Computed values

r²SCAN predicts that AgRu (P-6m2, No. 187) has a calculated band gap of 0.00 eV.

PW91 predicts that a sheet of GeSb2S4 (remark: doubtful) has a CBM depth below vacuum of 5.09 eV.